Computed values

| Crystal | Functional | Shortest distance to an Mo atom at the transition state of the lowest-barrier hop [Å] | Height above the topmost atom of the clean surface at the saddle point of the lowest-barrier hop [Å] | Atoms-in-molecules (AIM) charge at the saddle point of the minimum-barrier hop [e] | abs(ms) of the adatom from Hirshfeld partitioning, saddle point of the lowest-barrier hop [μB] |
|---|---|---|---|---|---|
| lone Ta adatom on 1.5% biaxially compressed Mo(110) | r2SCAN+rVV10 | 2.42 | 1.93 | 0.28 | 0.00 |